[DFT-r2SCAN] ZrPt6Zn (P4/mmm): absolute value of the nuclear quadrupole coupling constant of zinc = 1.30 MHz, highest pure quadrupole resonance frequency of zinc = 0.390 MHz
[DFT-r2SCAN] AlLaCa (R-3m, rhombohedral): absolute value of the nuclear quadrupole coupling constant of lanthanum = 11.0 MHz, highest pure quadrupole resonance frequency of lanthanum = 2.35 MHz, aluminum electric field gradient (Vzz) = 0.62 ×10²¹ V/m², EFG asymmetry parameter η at the Al site = 0.00, absolute value of the nuclear quadrupole coupling constant of aluminum = 2.19 MHz, highest pure quadrupole resonance frequency of aluminum = 0.658 MHz
[r2SCAN+rVV10] C18H14Cl2N2Pt (C2/c): absolute value of the nuclear quadrupole coupling constant of chlorine = 41.1 MHz, highest pure quadrupole resonance frequency of chlorine = 20.6 MHz
[r2SCAN+U] RbNiRhF6 (P312): absolute value of the nuclear quadrupole coupling constant of nickel = 2.43 MHz, highest pure quadrupole resonance frequency of nickel = 1.21 MHz, rhodium electric field gradient (Vzz) = -1.21 ×10²¹ V/m², EFG asymmetry parameter η at the Rh site = 0.00, fluorine electric field gradient (Vzz) = 12.5 ×10²¹ V/m², EFG asymmetry parameter η at the F site = 0.75
[r2SCAN+rVV10] ScGeTe3 (P21/m, monoclinic): absolute value of the nuclear quadrupole coupling constant of germanium = 14.1 MHz, highest pure quadrupole resonance frequency of germanium = 2.35 MHz
[DFT-r2SCAN] CsK(BF4)2 (R-3m): absolute value of the nuclear quadrupole coupling constant of potassium = 2.33 MHz, highest pure quadrupole resonance frequency of potassium = 1.17 MHz, boron electric field gradient (Vzz) = -0.077 ×10²¹ V/m², EFG asymmetry parameter η at the B site = 0.00, absolute value of the nuclear quadrupole coupling constant of boron = 0.075 MHz, highest pure quadrupole resonance frequency of boron = 0.038 MHz
[DFT-r2SCAN] Mn2CuAl (P4mm): absolute value of the nuclear quadrupole coupling constant of aluminum = 2.43 MHz, highest pure quadrupole resonance frequency of aluminum = 0.730 MHz
[DFT-r2SCAN] AlIrSc (Pnma, orthorhombic): absolute value of the nuclear quadrupole coupling constant of aluminum = 9.26 MHz, highest pure quadrupole resonance frequency of aluminum = 2.76 MHz
[DFT-r2SCAN] ZrTi2C2 (R-3m): absolute value of the nuclear quadrupole coupling constant of titanium = 10.5 MHz, highest pure quadrupole resonance frequency of titanium = 2.24 MHz, carbon electric field gradient (Vzz) = 0.40 ×10²¹ V/m², EFG asymmetry parameter η at the C site = 0.00
[r2SCAN+rVV10] C15H16INO (P-1, triclinic): absolute value of the nuclear quadrupole coupling constant of nitrogen = 1.57 MHz, highest pure quadrupole resonance frequency of nitrogen = 1.26 MHz, iodine electric field gradient (Vzz) = 2.48 ×10²¹ V/m², EFG asymmetry parameter η at the I site = 0.32, absolute value of the nuclear quadrupole coupling constant of iodine = 41.3 MHz, highest pure quadrupole resonance frequency of iodine = 12.1 MHz